Zn$_3$HfNbN$_5$ (P2$_1$) | DFT-r2SCAN | bulk elastic modulus 154 GPa
ZnBe$_3$Te$_4$ (Pmn2$_1$) | DFT-r2SCAN | heat of formation -0.5 eV atom⁻¹
Au$_3$InO$_6$ (R-3m), temperature: 300 | Boltzmann equation in r²SCAN+rVV10 | Tr(κ$_L$)/3 at 300 K from DFT (r2SCAN) and the Boltzmann transport equation 23.18 W m-1 K-1 | lattice thermal conductivity along the least conductive direction at 300 K (BTE, r2SCAN) 1.79 W m-1 K-1 | max-to-min anisotropy ratio of the phonon thermal conductivity at 300 K from r²SCAN BTE calculations 18.89 | average phonon linewidth-to-frequency ratio at 300 K from the Boltzmann transport equation with r2SCAN 0.70 % | ratio of coherence conductivity κ$_c$ to total lattice thermal conductivity κ$_L$ at 300 K (BTE with the r2SCAN functional) 0.86 %
Y$_2$Au$_6$Cd (Fmmm) | DFT-r2SCAN | theoretical energy gap 0.0 eV